Simulation summary

With hybrid DFT (HSE06), we obtain for wurtzite-structure AlN with an overall cation-site La fraction of 16.7% and the dopants placed only in every other basal plane (no applied stress or strain, modeled with an Al<sub>40</sub>La<sub>8</sub>N<sub>48</sub> cell) a c-axis longitudinal speed of sound under open-circuit conditions of 8.89 km s⁻¹.
Calculations on wurtzite AlN with Mg on 25% of the cation sites and Sn on 25% of the cation sites (stress-free, one quasi-random Al24Mg12Sn12N48 cell) with DFT (LDA) yield a c-axis longitudinal speed of sound under open-circuit conditions of 8.22 km s⁻¹.
Calculations on GaN (wurtzite), Mg content 16.7% and Ti content 16.7% of cation sites ((0001) thin film under 0% biaxial strain, one quasirandom Ga<sub>32</sub>Mg<sub>8</sub>Ti<sub>8</sub>N<sub>48</sub> supercell) with r2SCAN+rVV10 (remark: not checked against measurements) yield a c-axis longitudinal speed of sound under open-circuit conditions of 7.67 km s⁻¹.
Calculations on AlN (wurtzite), B content 8.33% and Lu content 8.33% of cation sites (relaxed lattice parameters and positions (zero stress), one Al<sub>40</sub>B<sub>4</sub>Lu<sub>4</sub>N<sub>48</sub> SQS, no configurational averaging) with r2SCAN+rVV10 yield a c-axis longitudinal speed of sound under open-circuit conditions of 9.44 km s⁻¹.
Calculations on wurtzite AlN with Sc on 50% of the cation sites ((0001) film at -2% biaxial strain, one quasi-random Al24Sc24N48 cell) with DFT (r2SCAN) (remark: not checked against measurements) yield a c-axis longitudinal speed of sound under open-circuit conditions of 8.13 km s⁻¹.
Calculations on Al<sub>0.67</sub>Sc<sub>0.33</sub>N (wurtzite), Zn content 8.33% and Si content 8.33% of cation sites (relaxed lattice parameters and positions (zero stress), one Al<sub>24</sub>Sc<sub>16</sub>Si<sub>4</sub>Zn<sub>4</sub>N<sub>48</sub> SQS, no configurational averaging) with hybrid DFT (HSE06) yield a c-axis longitudinal speed of sound under open-circuit conditions of 8.45 km s⁻¹.
Calculations on wurtzite GaN with 4.17% B on the cation sublattice ((0001) thin film under -2% biaxial strain, one quasirandom Ga<sub>46</sub>B<sub>2</sub>N<sub>48</sub> supercell) with DFT-PBEsol (remark: not checked against measurements) yield a c-axis longitudinal speed of sound under open-circuit conditions of 8.34 km s⁻¹.
Calculations on wurtzite GaN with 16.7% B on the cation sublattice ((0001) thin film under -1% biaxial strain, one quasirandom Ga<sub>40</sub>B<sub>8</sub>N<sub>48</sub> supercell) with r2SCAN+rVV10 (remark: not checked against measurements) yield a c-axis longitudinal speed of sound under open-circuit conditions of 8.36 km s⁻¹.